Simulation summary

Within r2SCAN, the (101) surface of L10 PdZn [P4/mmm] is found to have an E_ads(H) from r2SCAN of -0.28 eV.
Within r2SCAN, the Ni2ZrSi2(103) surface [I4/mmm, no. 139] is found to have an E_ads(H) from r2SCAN of -0.29 eV.